DFT results

Crystal & Space group & System & Functional & E_surf [J m-2] \\
\hline
CuZn3O(PO4)2 & C2/m & (11-1) surface, ending in O over O (out of ZnO), Zn (out of ZnO) and P & r2SCAN & 0.58 \\
ZrCuGe2(100) & P4/nmm & ZrCuGe2 termination above ZrCuGe2 & r2SCAN & 1.76 \\
Cr4AlB6 & Cmmm & (010) surface, ending in half a plane of Al over Cr & r2SCAN & 2.54 \\
C16 Zr2Rh(110) & - & a half-occupied layer of Zr termination above Zr & r2SCAN & 1.83 \\
Nb2CoSi2(112) & Immm & Si termination above Nb & r2SCAN & 2.40 \\
Z phase (CrNbN) & - & (111) slab, NbN termination above Cr & r2SCAN & 2.42 \\
bismuth copper oxyselenide(101) & P4/nmm & Bi termination above CuO & r2SCAN & 0.49 \\
RhCu2 & P-3m1 & (0001) surface, ending in Cu over Rh & r2SCAN & 1.85 \\
InNb3O9(001) & P2_1 & 2 O termination above In, O and O & r2SCAN & 1.00 \\
TlLuSe2(0001) & R-3m & a half-occupied layer of Tl termination above Se & r2SCAN+rVV10 & 0.34 \\
NdMn2Si2(103) & I4/mmm & Mn termination above Si & r2SCAN & 1.24 \\
Sc3IrC4 & Immm & (112) surface, ending in C over Sc & r2SCAN & 1.60 \\
CaMnF5 & C2/c & (11-2) surface, ending in F over F and F & r2SCAN+U & 0.39 \\
CsCl-type barium sulfide(211) & - & BaS termination above BaS & r2SCAN+rVV10 & 0.63 \\
SrPdSi(110) & P2_13 & Sr termination above SrPdSi & r2SCAN & 1.09 \\
ZrCoP(210) & Pnma & P termination above Zr & r2SCAN & 1.94 \\